the aqueous cleavage of the Si-Si bond of SiH(OSiH3)2-SiH3 (a cluster model of silicon's native oxide) by F⁻ with NH4⁺, 3 further explicit waters, etchant at 1 mol/L, its parts already together, associative path | ωB97M-V/SMD//B3LYP-D4 (remark: this method missed its lab check) | relative Gibbs energy of the post-reaction complex (25 °C, separated reactants as zero) -95.3 kJ mol⁻¹
[Ba(C6H4O2)(H2O)6] species in an aqueous medium, distorted dodecahedral, singlet, ligand bound by 2 phenolic O; ligand, in any protonation state: catecholate | B3LYP-D4/C-PCM with no outer waters | O–H bond length of the H with the most positive partial charge 0.970 Å | ZPE 588.4 kJ mol⁻¹ | co-ordination number of the barium centre 8
breakdown of CH2OH already adsorbed on Al/Ru-terminated RuAl(110) into CH2* and OH* | RPBE//rev-vdW-DF2 | energy barrier for the surface reaction from the adsorbed initial state 0.21 eV
Si2Ti (space group #70), silver atoms randomly occupying titanium lattice sites, c = 2.9/100 per lattice site, or 9% relative to Ti sites only | PBEsol | typical nearest-neighbor distance d(Ag–Ag) 4.57 Å | typical shortest Ag–Ti distance for each Ag atom 3.15 Å | typical shortest Ag–Si distance for each Ag atom 2.60 Å | typical nearest-neighbor distance d(Ti–Ti) 3.17 Å | typical shortest Ti–Si distance for each Ti atom 2.53 Å | typical nearest-neighbor distance d(Si–Si) 2.49 Å
AlCTi2 (space group #194), vacancy-assisted iron migration, Al-site substitutional–vacancy pair, vacancy also on the Al site | r2SCAN | Bader charge of Fe in the lowest-energy configuration -1.06 e | magnetic moment of the iron atom in the minimum-energy configuration 2.92 Bohr magnetons | defect-induced volume change upon relaxation, lowest-energy state -2.4 Å³ | shortest Fe–Al interatomic distance in the most stable configuration 2.77 Å | shortest Fe–Ti interatomic distance in the most stable configuration 2.78 Å
gaseous In(C5Me5)Me2, name: dimethyl(pentamethylcyclopentadienyl)indium | G0W0@ωB97X-D3(BJ)//ωB97X-D3(BJ) (remark: not checked against measurements) | binding energy of occupied level 20 counted down from the HOMO, degenerate levels counted once 23.5 eV | binding energy of occupied level 21 counted down from the HOMO, degenerate levels counted once 24.0 eV | binding energy of occupied level 22 counted down from the HOMO, degenerate levels counted once 26.3 eV
AsB (space group #216), [100] tensile test at a constant confining pressure of 8 GPa, other stresses relaxed, stress and strain measured from the hydrostatically compressed state | r2SCAN | ΔH at tensile strain ε = 15% 249.8 meV atom⁻¹ | ΔH at tensile strain ε = 17.5% 335.2 meV atom⁻¹ | ΔH at tensile strain ε = 20% 430.7 meV atom⁻¹ | ΔH at tensile strain ε = 22.5% 535.3 meV atom⁻¹ | ΔH at tensile strain ε = 25% 647.1 meV atom⁻¹ | ΔH at tensile strain ε = 27.5% 763.7 meV atom⁻¹
reactant complex of the gas-phase ligand exchange PtH(MeCp)(CH3)2 + BH3 → PtH2(MeCp)(CH3) + BH2CH3, singlet state | PBE0-D3(BJ)//ωB97X-D3(BJ) (remark: not checked against measurements) | enthalpy minus the summed enthalpies of the isolated reactants, all at 298 K -56.7 kJ mol⁻¹